First-principles data

rock-salt CdO(100)/kesterite Cu2ZnSnS4(001) junction
functional: r²SCAN+rVV10 with HSE06 band edges
ΔE_v (CdO relative to Cu2ZnSnS4): -0.582 eV
ΔE_c (CdO relative to Cu2ZnSnS4): -1.03 eV

TiSi2-type RuAl2(001)/InSe(0001) (P63/mmc) junction
functional: r²SCAN+rVV10 with HSE06 band edges
ΔE_v (RuAl2 relative to InSe): 1.19 eV
ΔE_c (RuAl2 relative to InSe): 0.661 eV

tetragonal Sr3Ti2O7(001)/cubic Si(100) junction
functional: r²SCAN+rVV10 with HSE06 band edges
ΔE_v (Sr3Ti2O7 relative to Si): -3.03 eV
ΔE_c (Sr3Ti2O7 relative to Si): -0.692 eV

P21/c Ag2SiS3(001) on P63/mmc InGaO3(10-12)
functional: r²SCAN+rVV10 with HSE06 band edges
ΔE_v (Ag2SiS3 relative to InGaO3): 2.81 eV
ΔE_c (Ag2SiS3 relative to InGaO3): 2.03 eV

orthorhombic Ag2SiO3(010)/orthorhombic Ca2Si(100) junction
functional: r²SCAN+rVV10 with HSE06 band edges
ΔE_v (Ag2SiO3 relative to Ca2Si): -1.50 eV
ΔE_c (Ag2SiO3 relative to Ca2Si): -0.158 eV

Pnma Ca2GeO4(100) on Fm-3m Rb2SnCl6(110)
functional: r²SCAN+rVV10 with HSE06 band edges
ΔE_v (Ca2GeO4 relative to Rb2SnCl6): 1.12 eV
ΔE_c (Ca2GeO4 relative to Rb2SnCl6): 2.79 eV

orthorhombic FeP2(010)/cubic Rb2PbCl6(111) junction
functional: r²SCAN+rVV10 with HSE06 band edges
ΔE_v (FeP2 relative to Rb2PbCl6): 1.33 eV
ΔE_c (FeP2 relative to Rb2PbCl6): 0.669 eV

cubic GaP(110)/cubic ZnAl2O4(110) junction
functional: r²SCAN+rVV10 with HSE06 band edges
ΔE_v (GaP relative to ZnAl2O4): 2.99 eV
ΔE_c (GaP relative to ZnAl2O4): -0.835 eV

cubic BaSe(100)/rhombohedral SrCN2(01-12) junction
functional: r²SCAN+rVV10 with HSE06 band edges
ΔE_v (BaSe relative to SrCN2): 0.579 eV
ΔE_c (BaSe relative to SrCN2): -1.16 eV

Cc Cu2SiSe3(010) on Fd-3m Ge(110)
functional: r²SCAN+rVV10 with HSE06 band edges
ΔE_v (Cu2SiSe3 relative to Ge): -0.585 eV
ΔE_c (Cu2SiSe3 relative to Ge): 0.158 eV

cubic GaP(110)/cubic Ge(100) junction, fit 4
functional: r²SCAN+rVV10 with HSE06 band edges
ΔE_v (GaP relative to Ge): -1.03 eV
ΔE_c (GaP relative to Ge): 0.507 eV
expt.: the interface of Ge with GaP: valence band offset 0.8 eV (Ge's edge is the higher, photoemission), conduction band offset 0.77 eV (GaP's edge is the higher, (110) face, amorphous Ge on GaP(110), photoemission)

orthorhombic AlGaN2(010) [wurtzite (10-10)]/hexagonal ZnO(10-10) junction
functional: r²SCAN+rVV10 with HSE06 band edges
ΔE_v (AlGaN2 relative to ZnO): 0.304 eV
ΔE_c (AlGaN2 relative to ZnO): 2.17 eV

monoclinic PbTi3O7(101)/rhombohedral RbHoS2(11-20) junction
functional: r²SCAN+rVV10 with HSE06 band edges
remark: 4f levels left out
ΔE_v (PbTi3O7 relative to RbHoS2): -1.16 eV
ΔE_c (PbTi3O7 relative to RbHoS2): -1.02 eV

hexagonal MoSe2(0001)/tetragonal LaCuOSe(100) junction
functional: r²SCAN+rVV10 with HSE06 band edges
ΔE_v (MoSe2 relative to LaCuOSe): -0.676 eV
ΔE_c (MoSe2 relative to LaCuOSe): -1.90 eV

F-43m GaSb(111)A on P63/mmc MoSe2(0001)
functional: r²SCAN+rVV10 with HSE06 band edges
ΔE_v (GaSb relative to MoSe2): 1.14 eV
ΔE_c (GaSb relative to MoSe2): 0.355 eV

zinc-blende AlSb(110)/CaFe2O4-type SrY2O4(001) junction
functional: r²SCAN+rVV10 with HSE06 band edges
ΔE_v (AlSb relative to SrY2O4): 3.03 eV
ΔE_c (AlSb relative to SrY2O4): -0.722 eV